At the HSE06 level, ZrAg₂Cl₆(0001) surface (R3̄) (11.7 Å thin film) shows a computed lowest direct band-gap energy E_dir of 4.050 eV.
At the HSE06 level, GaBiSe₃(010) surface (P2₁/m) (11.7 Å thin film) (remark: doubtful: the cells may differ in a second way, such as a distortion that only some of them made, so their differences needn't come from the stated change) shows a computed lowest direct band-gap energy E_dir of 2.057 eV.
According to HSE06, Al₂InP₂Sb(100) surface (I4̄m2) (8.2 Å thin film) has a computed lowest direct band-gap energy E_dir of 1.842 eV.
According to HSE06, the (11-20) surface of CaCuAs (P-6m2) (8.1 Å film) has a computed lowest direct band-gap energy E_dir of 0.629 eV.
At the HSEsol level, Zn₂HgMg₂Se₅ (I4̄m2) shows a computed lowest direct band-gap energy E_dir of 1.764 eV.
At the HISS level, MoYN₃(010) surface (P2₁/m) (3.6 Å thin film) shows a computed lowest direct band-gap energy E_dir of 3.048 eV.
According to mBEEF, HgCd₂S₂Se(010) surface (Imm2) (4.2 Å thin film) has a computed lowest direct band-gap energy E_dir of 1.887 eV.
According to PBEsol, Y₂SrF₈ (C2) has a computed lowest direct band-gap energy E_dir of 6.696 eV.
According to HISS, LiCl₂(100) surface (P1̄) (17.5 Å thin film) has a computed lowest direct band-gap energy E_dir of 5.084 eV.
According to HSE06+D3(BJ), a two-dimensional crystal of Ge₃As₂P (C2/m) (1L) has a computed lowest direct band-gap energy E_dir of 2.395 eV and a m_h* (harmonic average over directions) of 1.266 m0.
According to r2SCAN, the (100) surface of CsHO (Pnma) (11.0 Å film) has a computed lowest direct band-gap energy E_dir of 3.367 eV.
Measurements on bulk HgBr2 (Cmc21) find a band gap of 3.6 eV. At the r²SCAN+D3(BJ) level, a two-dimensional crystal of HgBr₂ (P3̄m1) (number of layers: 2) shows a computed lowest direct band-gap energy E_dir of 2.269 eV.
At the HSE12 level, GaCsBr₄ (Pnma) shows a computed lowest direct band-gap energy E_dir of 5.144 eV.
At the HSE06 level, the (11-20) surface of Pd2TeSe6 (P-31m) (10.1 Å film) shows a computed lowest direct band-gap energy E_dir of 1.057 eV.
According to r²SCAN+D3(BJ)-ATM, a sheet of NaH3O2 (Pbca) (2 layers) has a computed lowest direct band-gap energy E_dir of 4.960 eV.
According to rMS-RPBEl, Hg₃SnSe₄(100) surface (I4̄2m) (15.7 Å thin film) has a computed lowest direct band-gap energy E_dir of 0.321 eV.
At the HISS level, ZnMg₂S₂Se(110) surface (Cmc2₁) (12.0 Å thin film) shows a computed lowest direct band-gap energy E_dir of 4.444 eV.
At the r2SCAN level, PbCa₄Te₅ (I4/mmm) shows a computed lowest direct band-gap energy E_dir of 1.614 eV.
At the HSE06 level, PdRbCsSe₂(100) surface (Imm2) (7.6 Å thin film) shows a computed lowest direct band-gap energy E_dir of 1.249 eV.
At the LDA level, AlBiTe₃ (P2₁/m) (remark: doubtful: the gap is so narrow that the bands may be crossed or inverted) shows a computed lowest direct band-gap energy E_dir of 0.102 eV.
At the GW (G₀W₀@PBEsol) level, ordered Cs₀.₅Li₀.₅I(100) surface (P4/nmm) (11.0 Å thin film) shows a computed lowest direct band-gap energy E_dir of 6.354 eV.
At the HSE06 level, SnAg₂S₂Se (Cmc2₁) shows a computed lowest direct band-gap energy E_dir of 1.136 eV.
At the HSE06 level, HgAg₂GeSe₃Te(010) surface (Cm) (12.6 Å thin film) shows a computed lowest direct band-gap energy E_dir of 1.399 eV.
According to r²SCAN+SOC, the (11-20) surface of Ga2Al2N3P (R3m) (8.2 Å film) has a computed lowest direct band-gap energy E_dir of 1.009 eV.
At the HSE06 level, ordered Ge₀.₄Si₀.₆(110) surface (C2/c) (4.7-Å-thick slab passivated with hydrogen) shows a computed lowest direct band-gap energy E_dir of 3.774 eV.
According to HSE06, Si₃Ge₂Sn (Cm) has a computed lowest direct band-gap energy E_dir of 1.024 eV.
According to LDA, the (11-20) surface of InAl2BAs4 (R3m) (5.9 Å film) (remark: doubtful: the gap is so narrow that the bands may be crossed or inverted) has a computed lowest direct band-gap energy E_dir of 0.057 eV.
According to HSE06+D3(BJ), a two-dimensional crystal of PtSnHfSe₆ (R3) (number of layers: 2) has a computed lowest direct band-gap energy E_dir of 1.965 eV and a m_h* (harmonic average over directions) of 0.353 m0.
At the r²SCAN+SOC level, AlGaNSb (Cc) shows a computed lowest direct band-gap energy E_dir of 1.104 eV.
At the HISS level, the (11-20) surface of Na6AsBi (P-6m2) (5.2 Å film) shows a computed lowest direct band-gap energy E_dir of 0.834 eV.
According to HSE12s, a two-dimensional crystal of HfSTe (P3m1) (number of layers: 3) has a computed lowest direct band-gap energy E_dir of 1.181 eV.
At the r2SCAN level, the (11-20) surface of RbPbTlBr6 (P312) (3.8 Å film) shows a computed lowest direct band-gap energy E_dir of 2.346 eV.